aluminium antimonide in F-43m, No. 216, Sb_Al substitutional defect at a 90° Shockley partial with Al core, Burgers vector 1/6⟨112⟩, line along ⟨110⟩, glide plane (111), core structure: glide set, with the double-period reconstruction, one defect per 17.5 Å of line by r²SCAN => nearest-neighbour distance of Sb in the bulk, charge state +1 2.91 Å, net charge on the antimony atom from Löwdin population analysis, for the bulk defect with total charge +1 0.20 e, Hirshfeld magnetic moment of Sb in the bulk in charge state +1 0.05 μB